Simulation summary

r²SCAN+rVV10 predicts that a Ga2Se3 monolayer (α-In2Se3 prototype) (at -2% biaxial strain, uniform polarization reversal at fixed lattice, starting with the fourfold metal below and sixfold above, s is the path length over all atoms) (remark: not checked against measurements) has an energy relative to the start at s = 0.32 Å of 6.2 meV per 5-atom cell, an energy relative to the start at s = 0.63 Å of 21.7 meV per 5-atom cell, an energy relative to the start at s = 0.95 Å of 42.5 meV per 5-atom cell, an energy relative to the start at s = 1.23 Å of 58.3 meV per 5-atom cell, an energy relative to the start at s = 1.51 Å of 67.9 meV per 5-atom cell and an energy relative to the start at s = 1.9 Å of 70.5 meV per 5-atom cell.